Simulation summary

When the aqueous cleavage of the Zn-O bond of Zn(OH)(H2O)2-OGa(OH)2(H2O) (a cluster model of an oxide of In, Ga, Zn or Sn, such as IGZO or ITO) by oxalic acid (1 M etchant, 3 more waters treated explicitly, bond from the metal to the incoming group forms first) is calculated with PBE0-D3(BJ)/SMD//B3LYP-D4 (remark: this method missed its lab check; the change with temperature is unreliable; the metal has fewer neighbors than in many solids, so may react far more easily than its film; the metal may hold too few waters; ωB97M-V's barriers on metals are below measured ones; forms with a further bridge, which can be much lower, were left out), the lg(k/s⁻¹) per bond from Eyring theory at 80 °C and c(etchant) = 1 mol/L is 9.0.
We ran optB88-vdW//rev-vdW-DF2 on the decomposition of chemisorbed or physisorbed RhH(PF₃)₃ to surface-bound Rh(PF₃)₃ and H on Al/Rh-terminated RhAl(110) (remark: the same calculation in rev-vdW-DF2 missed its lab check) and found that its barrier height from the adsorbed reactant to the transition state is 0.10 eV.
We ran PBEsol + Landauer transport on the Ti(hcp)/Mo(bcc) interface in the (0001)/(110) orientation (bottom → top, 14:15 surface cells, ε_max = 0.7%, close-packed rows ∥) (remark: the same calculation in r2SCAN missed its lab check; an idealized interface; may not be converged; its magnetic state is unsure) and found that its RA_↑ is 4.64 fΩ m² and its spin-down specific resistance is 4.65 fΩ m².
When a vanadium atom occupying a zirconium lattice site in monoclinic O₂Zr in P2₁/c (defect charge of +1) is calculated with r²SCAN, the Bader atomic charge at a single O site (distance to defect centre: 1.7 Å) is -1.07 e, the Bader atomic charge at a single O site (distance to defect centre: 1.8 Å) is -1.10 e, the Bader atomic charge at a single O site (distance to defect centre: 1.9 Å) is -1.21 e, the q_Bader(O) for one atom 2.0 Å from the defect center (lower of 2 distinct values at this distance) is -1.28 e, the Bader charge on a single O atom at 2.0 Å from the defect centre, the higher of 2 distinct values there is -1.20 e and the Bader atomic charge at a single O site (distance to defect centre: 2.3 Å) is -1.31 e.
When layered hexagonal (held flat) AlN with Mg on 2.08% of the cation sites and O on 2.08% of the anion sites (stress-free, one quasi-random Al47MgN47O cell) is calculated with GGA-PBEsol (remark: not checked against measurements), the unit-cell edge length a is 3.304 angstrom and the lattice constant c is 4.148 angstrom.
We ran ωB97M-V//ωB97X-D3(BJ) on the gas-phase ion-pair formation e⁻ + BCl2(dmp) → BCl(dmp)⁺ + Cl⁻ + e⁻ (dmp: 3-dimethylaminopropyl) (remark: not checked against measurements) and found that its thermochemical onset at 0 K is 6.06 eV.
We ran r2SCAN + T-matrix and Boltzmann transport on Cr on B's site in zinc-blende BP in F-43m (neutral, 3 unpaired electrons) (remark: this method missed its lab check; leaves out scattering by the defect's spin or reorientation; rough, as it's largely extrapolated to long waves; rough, as its electronic state depends on the k-points) and found that its κL at 300 K with 1 × 10²¹ defects/cm³ is 20.7 W/m·K.
We ran rev-vdW-DF2 on the reaction 3 [MoF5]2(g) → Mo(s) + 5 MoF6(g) (remark: this method missed its lab check, putting depositions too far uphill) and found that its ΔEel for the reaction is -0.24 eV, its Gibbs free energy of reaction at 200 °C and 1 bar partial pressure of each gas is -1.09 eV, its Gibbs free energy of reaction at 300 °C and 1 bar partial pressure of each gas is -1.23 eV and its Gibbs free energy of reaction at 400 °C and 1 bar partial pressure of each gas is -1.37 eV.